Compound  Symmetry  System  Method  Remark  Surface formation energy [J/m2]  experimental value
HfZrN2(100) slab  Pmmn  9.4-Å-thick slab  PET-OMAD-S (machine-learned potential)  -  2.53  -
rock-salt HfN(001) slab  Fm-3m  20.4-Å-thick slab  r2SCAN  doubtful: it includes the strain energy of another functional's geometry  1.71  -
Heusler Co2MnSi(110) slab  Fm-3m  5.9-Å-thick slab  PBEsol  -  2.48  -
YScIn2N4(11-20) slab  R-3m  6.7-Å-thick slab  MACE-MPA-0 (machine-learned potential)  -  1.48  -
AlWMo  I4mm  (100) surface, 4.8 Å film  r2SCAN  -  3.09  -
B1 CaTe(110) slab  -  20.0-Å-thick slab  PBEsol  -  0.69  -
SnC  P3m1  (11-20) surface, 5.3 Å film  PET-OMat-S (machine-learned potential)  -  0.87  -
Na2CdSnS4  I-42m  (001) surface, 6.6 Å film  PBE+D3(BJ)  doubtful: it includes the strain energy of another functional's geometry  0.81  -
alpha-quartz SiO2  P3221  (0001) surface, 9.1 Å film  revPBE+D3(BJ)  doubtful: it includes the strain energy of another functional's geometry  2.43  SiO2 (quartz, P3121): mean surface energy = 0.78 J/m² (powder)
InCl(100) slab  Cmcm  4.3-Å-thick slab  PET-MAD-S 1.6 (machine-learned potential)  -  0.13  -
BaMn2Sb2(101) slab  I4/mmm  8.4-Å-thick slab  LDA  not the ground state; doubtful: it includes the strain energy of another functional's geometry  0.48  -
TaRu(11-20) slab  R-3m  7.3-Å-thick slab  MACE-MPA-0 (machine-learned potential)  -  2.28  -